Simulation summary

[r²SCAN] CsRbTe (space group Pnma): calculated least direct gap = 2.17 eV